Calculated properties

* Zr$_{2}$NbCN [No. 5]: HSE06 ΔH$_{f}$ -1.08 eV atom⁻¹
* RuCoAl intermetallic [No. 63]: r2SCAN ΔH$_{f}$ -0.25 eV atom⁻¹
* ordered Ca$_{0.5}$Sr$_{1.5}$Zn [No. 99]: r2SCAN ΔH$_{f}$ -0.14 eV atom⁻¹
* CeAg2Ga [Fm-3m]: PBEsol ΔH$_{f}$ -0.18 eV atom⁻¹
* magnesium cadmium phosphide MgCd$_{2}$P$_{2}$ [No. 164]: WC ΔH$_{f}$ -0.24 eV atom⁻¹
* La$_{2}$In$_{2}$SiGe$_{3}$ [No. 156]: MACE-MPA-0 (machine-learned potential) ΔH$_{f}$ -0.47 eV atom⁻¹
* SnGeSi$_{4}$ [No. 156]: r2SCAN ΔH$_{f}$ 0.11 eV atom⁻¹
* Pb5GeSe6 [C2/m]: mBEEF (remark: doubtful: it includes the strain energy of another functional's geometry) ΔH$_{f}$ -0.44 eV atom⁻¹
* Au3Cu2In [P-6m2]: LDA ΔH$_{f}$ 0.08 eV atom⁻¹
* BaZnLa2O5 [Immm]: r2SCAN+D3(BJ)-ATM ΔH$_{f}$ -3.06 eV atom⁻¹
* TiNiIn$_{5}$ intermetallic [No. 123]: PET-OMat-S (machine-learned potential) ΔH$_{f}$ -0.06 eV atom⁻¹
* zinc indium nitride Zn$_{2}$InN [No. 194]: r2SCAN ΔH$_{f}$ 0.19 eV atom⁻¹